DFT results

fluorite-type H2Np by DFT (LDA) (remark: not the ground state) -> elastic constant C44 24.97 GPa, largest spin moment on one atom 2.820 μB, Poisson's ratio (Hill average) 0.431, longitudinal speed of sound in a polycrystal 2.967 km/s, transverse speed of sound in a polycrystal 1.033 km/s, elastic Debye temperature 157.2 K
MgNi2In4 (R-3m) by MACE-MPA-0 (machine-learned potential) -> elastic constant C44 24.76 GPa, Poisson's ratio (Hill average) 0.297, longitudinal speed of sound in a polycrystal 3.627 km/s, transverse speed of sound in a polycrystal 1.949 km/s, elastic Debye temperature 233.3 K
Al4Co3 (R-3m) by EAM (force field) -> elastic constant C44 66.22 GPa, Poisson's ratio (Hill average) 0.287, longitudinal speed of sound in a polycrystal 6.659 km/s, transverse speed of sound in a polycrystal 3.640 km/s, elastic Debye temperature 516.1 K
Al3Nb2Pt (P6_3/mmc) by PET-MAD-S 1.6 (machine-learned potential) -> elastic constant C44 101.4 GPa, Poisson's ratio (Hill average) 0.229, longitudinal speed of sound in a polycrystal 6.177 km/s, transverse speed of sound in a polycrystal 3.660 km/s, elastic Debye temperature 483.5 K
Sc2ZnO4 (Fd-3m) by DFT-PBEsol -> elastic constant C44 91.10 GPa, Poisson's ratio (Hill average) 0.295
Cu4RuY5 (P4/mmm) by PET-OMAD-S (machine-learned potential) -> elastic constant C44 36.38 GPa, Poisson's ratio (Hill average) 0.299, longitudinal speed of sound in a polycrystal 4.349 km/s, transverse speed of sound in a polycrystal 2.329 km/s, elastic Debye temperature 285.8 K
Cs2CdGeS4 (I-4) by MACE-MPA-0 (machine-learned potential) -> elastic constant C44 9.57 GPa, highest zone-centre vibration of the computed cell 329.6 cm⁻¹, Poisson's ratio (Hill average) 0.331, longitudinal speed of sound in a polycrystal 3.003 km/s, transverse speed of sound in a polycrystal 1.510 km/s, elastic Debye temperature 159.2 K
Pd3Pt2Y (R-3m) by PET-OMAD-S (machine-learned potential) -> elastic constant C44 49.01 GPa, Poisson's ratio (Hill average) 0.338, longitudinal speed of sound in a polycrystal 4.337 km/s, transverse speed of sound in a polycrystal 2.144 km/s, elastic Debye temperature 284.5 K
Ti5Pt5Ge3Si2 (R3m) by MACE-MPA-0+D3(BJ) (machine-learned potential) -> elastic constant C44 54.35 GPa, Poisson's ratio (Hill average) 0.357
C2Hf4N3Zr (I4mm) by PET-OMat-S (machine-learned potential) -> elastic constant C44 135.5 GPa, Poisson's ratio (Hill average) 0.224, longitudinal speed of sound in a polycrystal 6.093 km/s, transverse speed of sound in a polycrystal 3.634 km/s, elastic Debye temperature 521.1 K
tetragonal GeS2 (I-42d) by MACE-MPA-0 (machine-learned potential) -> elastic constant C44 21.30 GPa, Poisson's ratio (Hill average) 0.232, longitudinal speed of sound in a polycrystal 3.747 km/s, transverse speed of sound in a polycrystal 2.213 km/s, elastic Debye temperature 248.5 K; vs experiment: GeS2 (amorphous): Debye temperature 170 K (low-temperature limit)
Ge2Ir3SiTi3 (P-62m) by PET-MAD-S 1.6 (machine-learned potential) -> elastic constant C44 74.08 GPa, highest zone-centre vibration of the computed cell 399.7 cm⁻¹, Poisson's ratio (Hill average) 0.298, longitudinal speed of sound in a polycrystal 5.101 km/s, transverse speed of sound in a polycrystal 2.735 km/s, elastic Debye temperature 370.1 K
BiCsNa2 (P-3m1) by PET-OMAD-S (machine-learned potential) -> elastic constant C44 6.93 GPa, Poisson's ratio (Hill average) 0.233, longitudinal speed of sound in a polycrystal 2.266 km/s, transverse speed of sound in a polycrystal 1.337 km/s, elastic Debye temperature 131.0 K
AuBa2 (I4/mcm) by PET-MAD-S 1.6 (machine-learned potential) -> elastic constant C44 8.90 GPa, Poisson's ratio (Hill average) 0.295, longitudinal speed of sound in a polycrystal 2.499 km/s, transverse speed of sound in a polycrystal 1.348 km/s, elastic Debye temperature 130.2 K
AlPt4Sr2Zn3 (P-4m2) by PET-OMat-S (machine-learned potential) -> elastic constant C44 30.74 GPa, Poisson's ratio (Hill average) 0.367
Fe2GaNi (I4/mmm) by PET-OMat-S (machine-learned potential) -> elastic constant C44 91.29 GPa, Poisson's ratio (Hill average) 0.355
Sc3Zr3MnBi2 (P-62m) by MACE-MPA-0 (machine-learned potential) -> elastic constant C44 44.28 GPa, highest zone-centre vibration of the computed cell 201.5 cm⁻¹, Poisson's ratio (Hill average) 0.256, longitudinal speed of sound in a polycrystal 3.999 km/s, transverse speed of sound in a polycrystal 2.291 km/s, elastic Debye temperature 266.1 K
ScHf2N3 (P-3m1) by PET-OMat-S (machine-learned potential) -> elastic constant C44 167.7 GPa, Poisson's ratio (Hill average) 0.227, longitudinal speed of sound in a polycrystal 6.442 km/s, transverse speed of sound in a polycrystal 3.828 km/s, elastic Debye temperature 557.3 K
BeHg2Te3 (P3m1) by PET-OMat-S (machine-learned potential) -> elastic constant C44 15.66 GPa, Poisson's ratio (Hill average) 0.322
CrInO2 (R-3m) by SevenNet-l3i5 (machine-learned potential) -> elastic constant C44 23.01 GPa, Poisson's ratio (Hill average) 0.304, longitudinal speed of sound in a polycrystal 5.366 km/s, transverse speed of sound in a polycrystal 2.845 km/s, elastic Debye temperature 396.2 K
Cr5Ir (P4/mmm) by SevenNet-l3i5 (machine-learned potential) -> elastic constant C44 45.31 GPa, Poisson's ratio (Hill average) 0.393, longitudinal speed of sound in a polycrystal 5.012 km/s, transverse speed of sound in a polycrystal 2.104 km/s, elastic Debye temperature 306.7 K
H8Hf3Se4Zr (R3m) by PET-OMAD-S (machine-learned potential) -> elastic constant C44 78.90 GPa, highest zone-centre vibration of the computed cell 1407 cm⁻¹, energy of mixing from HfSeH2 and ZrSeH2 in the R3m structure 0.085 meV/atom, Poisson's ratio (Hill average) 0.206, longitudinal speed of sound in a polycrystal 5.503 km/s, transverse speed of sound in a polycrystal 3.348 km/s
PdSe2Sn (R-3m) by PET-OMat-S (machine-learned potential) -> elastic constant C44 40.58 GPa, Poisson's ratio (Hill average) 0.330, longitudinal speed of sound in a polycrystal 3.700 km/s, transverse speed of sound in a polycrystal 1.863 km/s, elastic Debye temperature 221.8 K
Mo5Pt4 (I4/mmm) by PET-OMAD-S (machine-learned potential) -> elastic constant C44 163.1 GPa, Poisson's ratio (Hill average) 0.326, longitudinal speed of sound in a polycrystal 5.292 km/s, transverse speed of sound in a polycrystal 2.687 km/s, elastic Debye temperature 363.5 K